DFT results

H-type La2Si2O7 was studied in HSE06 hybrid DFT, where its calculated VBM–CBM gap equals 6.84 eV. Al2Cs3As3 [P21/m, monoclinic] was studied in HSE06 hybrid DFT, where its calculated VBM–CBM gap equals 1.84 eV.